hexagonal La2Si3O9 (P63/m) was studied in HSE06, where its computed least direct gap equals 6.32 eV.
cubic SrLa2O4 (Fd-3m) was studied in HSE06, where its computed least direct gap equals 5.14 eV.
Within HSE06, orthorhombic BiCdS2Cl (Pnma) is found to have a computed least direct gap of 2.82 eV and a computed band gap with spin-orbit coupling of 2.26 eV.
monoclinic K2Re3S6 (C2/c) was studied in HSE06, where its computed least direct gap equals 2.24 eV and its computed band gap with spin-orbit coupling equals 2.18 eV.
Within HSE06, rhombohedral ordered PbTe0.5S0.5 (R-3m) is found to have a computed least direct gap of 1.05 eV and a computed band gap with spin-orbit coupling of 0.31 eV.
Within HSE06, orthorhombic ordered ZnTe0.5S0.5 (Pna21) is found to have a computed least direct gap of 2.79 eV and a computed band gap with spin-orbit coupling of 2.61 eV. Experiment gives ZnTe0.5S0.5 (alloy) a band gap of 2.36 eV.
Within HSE06, Ag2Al2TeSe3 (C2) is found to have a computed least direct gap of 2.18 eV and a computed band gap with spin-orbit coupling of 2.09 eV.
trigonal Cd2AlSbTe2 (P3m1) was studied in r2SCAN+rVV10, where its computed least direct gap equals 1.31 eV.
Within HSE06, PbAlO(BO3) (Pnma) is found to have a computed least direct gap of 4.16 eV.
hexagonal Al2CO (P63mc) was studied in HSE06, where its computed least direct gap equals 2.49 eV.
monoclinic NaFeAs2O7 (P21/c) was studied in HSE06, where its computed least direct gap equals 4.17 eV, its density equals 3.94 g/cm³ and its energy above competing phases equals -11 meV/atom.
Within r2SCAN, orthorhombic CaCe2B2N4 (Immm) is found to have a computed least direct gap of 0.27 eV.